Compound, Space group, System, Method, WF [eV]
Pd2AsTe(11-20), P-6m2, 7.9 Å thick, r²SCAN+SOC, 4.9